Simulation summary

Formula & Space group & System & Method & Remark & CBM effective mass [mₑ] \\
\hline
Sn2LaKO6 & P4/mmm & -2% uniaxial deformation along [001] & PBEsol & - & 0.21 \\
ZrPbO2Se & P4/mmm & at 5 GPa & optB88-vdW & - & 0.13 \\
K4Br3Cl & Im-3m & - & PBEsol & - & 0.34 \\
TiZrHf2O8 & C222 & ε_biax = +1% in the (001) plane & PBEsol & - & 0.88 \\
WSSe & - & ultrathin sheet, +2% in-plane biaxial strain & PBEsol & - & 0.30 \\
AlGa2InO6 & R3 & - & WC & - & 0.24 \\
ZnHgS2 & P3m1 & - & LDA & - & 0.07 \\
InMn2NaTe4 & I-42m & +4.5% uniaxial deformation along [110] & r2SCAN & - & 0.73 \\
Al2InP2As & P3m1 & - & PBE+D3(BJ) & - & 0.36 \\
AlIn3P2As2 & Cm & ε_biax = +1.5% in the (100) plane & PBEsol & - & 0.04 \\
InScN2 & P4/mmm & under uniaxial strain of +1% in the [110] direction, other dimensions fixed & LAK & - & 0.14 \\
VTaO5 & P1 & cell parameters taken from TaNbO5 & PBE & doubtful & 4.53 \\